Simulation summary

[DFT-r2SCAN] Mg6IrPt5 (P2/m, monoclinic): density = 11.9 g/cm³
[r²SCAN+rVV10] C6H4Cl2N2Ni (Pnma) (remark: elastically unstable): density = 2.03 g/cm³